Within HSE06, with r²SCAN's spin-orbit correction, As1 Li4 Sb3 Sr4 (Pm) (light: sun, lifetime: 1, gap: HSE06, bands: semilocal) is found to have a computed band gap in the cell of 1.19 eV.